Computed values

Crystal; System; Theory; Remark; Result
on-top (AbA AbA) configuration of parallel double-layer MoSe2; εxx = εyy = -4%, atomic planes listed from the bottom, A/B/C for anions and a/b/c for cations; HSE06-D3(BJ) on r²SCAN+rVV10 geometries; "not checked against measurements; sensitive to the layer spacing, which this method didn't relax"; total energy referenced to the AbA BcB-stacked structure 123.29 meV per unit cell
a bilayer of WSSe (Se-W-S from the bottom) on MoSe2 in AbA AbA stacking; sites lettered from the bottom, anions in capitals, strained to a common lattice; LDA; not checked against measurements; "total energy referenced to the AbA BcB-stacked structure 65.54 meV per unit cell; vertical distance between the nearest atomic planes of adjacent layers 3.818 Å; ΔV (top vacuum − bottom vacuum) -667.7 mV"